Calculated properties

[r2SCAN molecular dynamics] initially bare TiN(100), then modified (N replaced by 2 O: 8.4 per nm²), recoil ejection of Ti from the surface, kick along the outward normal to the Ti atom, which has 4 Ti-O bonds to the surface and lies 0.61 Å below the highest atom, 0.71 nm² cell at 0 K, one trajectory after a recoil of 15.6 eV: ΔPE at 6.96 fs = 1.88 eV, ΔPE at 14.36 fs = 2.56 eV, ΔPE at 20.84 fs = 3.72 eV, ΔPE at 29.42 fs = 6.07 eV, ΔPE at 39.54 fs = 8.11 eV, ΔPE at 49.66 fs = 8.84 eV
[optB86b-vdW on r2SCAN geometries] hexagonal titanium (P6₃/mmc), vacancy-mediated migration of Li, occupying the Ti lattice site, associated with a missing Ti atom (remark: not checked against measurements; a structure wasn't relaxed in its final electronic state): E_m in the (001) plane = 0.49 eV, upper limit on the migration energy for diffusion in all three dimensions = 0.61 eV, highest saddle-point energy for solute jumps, relative to the most stable solute–vacancy pair = 0.45 eV, impurity–vacancy binding energy (positive if attractive) = 0.10 eV